HfZrTaCu intermetallic (I4/mmm) was studied in r2SCAN meta-GGA (remark: doubtful: the cell and its end members may not have kept one structure), where its energy of mixing from HfZr2Cu and HfTa2Cu in the P4/mmm structure equals 37.96 meV/atom.